Calculations on single Sb atom on suspended single-layer 1H-TaS2 with one V_S in the top face (TS for passing through the sheet) with rev-vdW-DF2 yield a Hirshfeld moment of Sb of 0.00 μB and a net spin moment of 0 μB.